First-principles data

| crystal | case | method | energy barrier for migration within the (0 0 1) plane [eV] | three-dimensional diffusion barrier (upper limit) [eV] |
|---|---|---|---|---|
| anatase titanium dioxide | nitrogen hopping between interstitial positions, 1- charge state | r2SCAN meta-GGA | 2.04 | 2.21 |